Simulation summary

cubic TiN (Fm-3m, no. 225), unsupported nanowire of diameter 0.48 nm with its axis along [100], made, 8 atoms per repeat, as Ti4N4, 300 K, current along the wire | RPBE on rescaled r²SCAN geometries (remark: not checked against measurements) | ballistic conductance 3.00 G₀ | ballistic conductance per cross-sectional area 1.27 ×10¹⁵ S/m² | ratio to the bulk's ballistic conductance per area 1.16 | ratio to the bulk's conductivity (at the same constant relaxation time) 0.989
bare copper(111), reaction [C6H6N]* + CoCp2 → C5H5* + [C6H6N]Co(C5H5) (CoCp2 = bis(cyclopentadienyl)cobalt) at a full inhibitor layer of aniline (bound by aniline → C6H6N* + ½ H2; 5.4 per nm²), less one molecule per cell,, 1.48 nm² cell, gas at 10 Pa | transition-state theory on optB88-vdW//r²SCAN+rVV10 (remark: not checked against measurements; a lower path may exist; an inhibitor lifts off the surface, over an unknown barrier; from a constrained structure, not a true saddle; with estimated vibrations) | log10 of the rate constant of the reaction from the adsorbed state in s⁻¹ (250 °C) -29.3